Calculated properties

Crystal, Space group, System, Theory, Remark, Result
TiMoS2Se2, No. 6, "I replacing S (I_S) (site 3 of 4), with 12.5% iodine", HSE06, -, density of states within about 0.4 eV of the Fermi level 0.307 states/eV per atom
MnNi2Zn, P4/mmm, "neutral Ni-on-Mn antisite, 32-atom cell", PBEsol, doubtful: it relaxed to a cell whose proportions differ from the given one's by over 8%, density of states within about 0.4 eV of the Fermi level 0.573 states/eV per atom; spin polarisation near the Fermi level -9.49 %; net spin moment of the cell 32.86 μB; largest spin moment on one atom 3.475 μB
TaAu4, No. 12, "neutral H interstitial (H_i), 30-atom supercell", TM, -, density of states within about 0.4 eV of the Fermi level 0.590 states/eV per atom
CsHgBiF6, P312, "neutral F vacancy, 27-atom cell", r2SCAN, -, net spin moment of the cell 1 μB
CdHg2ZnTe4, No. 111, "Sb replacing Zn (Sb_Zn), substitution level 1/4", LDA, doubtful, net spin moment of the cell 0.000 μB; largest spin moment on one atom 0.000 μB
VOF, No. 92, "neutral F vacancy (Vac_F), 24-site supercell, all Δμ = 0 relative to the elemental phases", HSE06, doubtful: it includes the strain energy of another functional's geometry, formation energy 5.82 eV
Fe2Co5Si, No. 55, "neutral Fe vacancy (V_Fe), 32-atom supercell", PBEsol, -, density of states within about 0.4 eV of the Fermi level 1.014 states/eV per atom; spin polarisation near the Fermi level -19.48 %; net spin moment of the cell 39.62 μB; largest spin moment on one atom 2.568 μB
(0001)-oriented CoNi3Cu2 surface, No. 164, 12.2 Å thick film, PBEsol, -, computed band gap 0.00 eV
HfZr2Se2Te4, No. 8, "nanosheet, 1L nanosheet", GAM, doubtful: it includes the strain energy of another functional's geometry, formation energy -0.55 eV per atom
Nb4W5Mo, P4/mmm, "Ta substituting for Nb (site 1 of 2), 25% Ta", r2SCAN, -, density of states within about 0.4 eV of the Fermi level 0.562 states/eV per atom
TaSn4Se10, No. 164, "neutral Sn vacancy (V_Sn) (site 2 of 2), 45-atom supercell", r2SCAN+D3(BJ), "doubtful: the cells may differ in a second way, such as a distortion that only some of them made, so their differences needn't come from the stated change", largest shift of a host atom 1.721 Å
NaSrTa2O6, No. 65, "neutral O self-interstitial (O_i), 30-atom supercell", r2SCAN, -, density of states within about 0.4 eV of the Fermi level 0.096 states/eV per atom